Simulation summary

compound & symmetry & method & remark & formation enthalpy [eV atom⁻¹] \\
\hline
Al$_{4}$PtCo$_{3}$ & Im$\bar{3}$m & WC & doubtful: it includes the strain energy of another functional's geometry & -0.7 \\
SnNiCo$_{2}$ & P4/mmm & optB86b-vdW & - & 0.0 \\
BaIn & Pm-3m & HSE06 & - & -0.4 \\
HoCo3Cu2 & P6/mmm & MACE-MPA-0 (machine-learned potential) & - & -0.1 \\
Sn$_{2}$C & Fm$\bar{3}$m & RPA@r2SCAN & - & 1.4 \\
Zn$_{2}$Cd$_{3}$Se$_{2}$Te$_{3}$ & Imm2 & PET-OMat-S (machine-learned potential) & - & -0.5 \\
Zr3Ta5N8 & Amm2 & rVV10 & doubtful: it includes the strain energy of another functional's geometry & -1.3 \\
Ba$_{2}$KO$_{6}$I & R$\bar{3}$ & revTPSS & doubtful: it includes the strain energy of another functional's geometry & -1.8 \\